DFT results

compound & space group & case & method & result \\
\hline
Y3AsSe3 & Pm-3m & - & r²SCAN+rVV10 & volume 26.8 Å³ per atom \\
HfTi$_4$N & C2/c & (11-1) face & r2SCAN meta-GGA & surface energy γ 2.27 J/m² \\
Nb6In3C4 & P-6m2 & - & r2SCAN meta-GGA & B$_0$ 174 GPa \\
Tl3Si26 & P-3m1 & - & DFT (PBEsol) & volume 21.2 Å³ per atom \\